DFT results

Compound	Symmetry	Case	Method	Remark	Result
SbAlO₃	Cm	in the SbGaO₃ lattice	DFT-r2SCAN	doubtful: two programs disagree under PBEsol	orientationally averaged effective hole mass (harmonic average) 1.477 m_0
Ni9ZnBi2	P4/mmm	-	DFT-r2SCAN	-	V/N 13 Å^3/atom
GaSb4P2As3	R3m	-	SCAN+rVV10	-	density of states within about 0.2 eV of the Fermi energy 0.130 states/eV per atom
Hg₅STe₄	Imm2	biaxially strained by +2% in the (010) plane	DFT-r2SCAN	-	energy difference ΔE with respect to the unstrained lattice 5.596 meV atom⁻¹; average in-plane normal stress (+ tensile, − compressive) 1.329 GPa
Ca2W2N5	C2/m	-	DFT-r2SCAN	-	V/N 15 Å^3/atom
LiPd₂Sb (lithium palladium antimonide)	Fm-3m	in the YPd₂Sb lattice	sX-LDA	-	calculated bandgap 0.0 eV
Cd₅HgS₄Te₂	P3m1	-	MACE-MPA-0 (machine-learned potential)	without LO-TO splitting	maximum zone-center phonon frequency (no LO-TO splitting) 260 cm-1
BeFe₂Si (beryllium iron silicide)	P4/mmm	-	r2SCAN+rVV10	-	net magnetic moment μ 0.3 μB per atom
double perovskite WCdBa₂O₆	-	-	DFT-r2SCAN	-	lowest Γ-point phonon frequency excluding acoustic modes (imaginary reported as negative) -82.35 cm-1
Pb₃Mg₂S₃Se₂	Imm2	-	DFT-HSE06	-	calculated minimum vertical band gap 1.275 eV
CoIr₂Si₄ (cobalt iridium silicide)	C2/m	-	SevenNet-l3i5 (machine-learned potential)	-	lowest Γ-point phonon frequency excluding acoustic modes (imaginary reported as negative) 83.40 cm-1
Cu-Co-Ni compound Cu₆CoNi	P-6m2	-	DFT-PBEsol	-	V/N 11 Å^3/atom
K₂Li₂MoO₄ (potassium lithium molybdenum oxide)	C2/m	-	DFT-PBEsol	-	ΔHf -1.7 eV per atom
Y-Au-In compound Y₃AuIn₅	P-62m	-	DFT-HSE06	without LO-TO splitting	maximum zone-center phonon frequency (no LO-TO splitting) 166 cm-1
Hf2ZrCo	Cmc21	-2.4% uniaxial strain along [100]	HISS	-	density of states within about 0.2 eV of the Fermi energy 0.705 states/eV per atom; energy difference ΔE with respect to the unstrained lattice 8.571 meV atom⁻¹; uniaxial normal stress (compression negative) -5.930 GPa
Ti-Ir-Cu compound Ti₃Ir₂Cu	P-3m1	-	r2SCAN+rVV10	doubtful: it includes the strain energy of another functional's geometry	ΔHf -0.7 eV per atom
Cr₃C₂ (chromium carbide)	Cmcm	uniaxial strain ∥ [010]: +2.4%, transverse dimensions constant	DFT-PBEsol	-	density of states within about 0.2 eV of the Fermi energy 0.717 states/eV per atom; energy difference ΔE with respect to the unstrained lattice 8.032 meV atom⁻¹; uniaxial normal stress (compression negative) 12.24 GPa
Au2ZnSnS4	P-42c	-	DFT-HSE06	-	calculated minimum vertical band gap 0.444 eV
CO2	P6222	-	DFT-r2SCAN	-	conduction-band effective mass 1.23 m_0
Ni-Au-Sn compound Ni₂AuSn₄	R-3m	biaxially strained by +3.6% in the (11-20) plane	DFT-PBEsol	-	V/N 20 Å^3/atom
Sc₆TeSe	Amm2	+3% (001) biaxial strain, out-of-plane dimension fixed	DFT-HSE06	doubtful: the average over energy may be far from the value at the Fermi level itself, and can even change the other way	density of states within about 0.2 eV of the Fermi energy 0.858 states/eV per atom
ScGa₃C₃ (scandium gallium carbide)	P6₃/mmc	-	PET-OMat-S (machine-learned potential)	-	bulk elastic modulus 143 GPa
ThCu₂P₂ (thorium copper phosphide)	P-3m1	-	DFT-r2SCAN	-	G_VRH 34.28 GPa; Young's modulus (Voigt–Reuss–Hill average) 92.66 GPa; elastic stiffness constant C33 222.3 GPa; elastic stiffness constant C44 10.55 GPa; polycrystalline Poisson's ratio ν (Hill average) 0.351
CoZr₄N₅ (cobalt zirconium nitride)	I4/m	-	DFT-r2SCAN	not the ground state	V/N 12 Å^3/atom
Hg3Mg5S7Se	P3m1	+2% biaxial strain in the (0001) plane	DFT (LDA)	-	calculated bandgap 0.6 eV
MnSe₅F	P1	-	DFT-HSE06	-	calculated bandgap 0.0 eV
ZnMgSSe	Pm	biaxially strained by -1.6% in the (001) plane	GW (G₀W₀@r2SCAN)	-	calculated minimum vertical band gap 3.609 eV
SnTl₂SeTe	P2₁/m	-	DFT-PBEsol	doubtful	strong-absorption onset (α = 10 μm⁻¹) 0.913 eV
HgCd₃Se₄ (mercury cadmium selenide)	R3m	in the HgCd₃S₄ lattice	DFT-r2SCAN	-	calculated bandgap 0.6 eV
Fe3CoPt4Ni4	Pmm2	+1.8% shear strain between [001] and [100]	EAM (force field)	-	energy difference ΔE with respect to the unstrained lattice 1.128 meV atom⁻¹; shear component of the stress tensor 1.673 GPa
Ga₅InP₂Sb₄	P3m1	under an applied pressure of 3 GPa	MACE-MPA-0 (machine-learned potential)	-	V/N 26 Å^3/atom
In₆N₄PAs	P3m1	biaxially strained by +1% in the (0001) plane	DFT-r2SCAN	-	out-of-plane strain normal to (0001) -0.827 %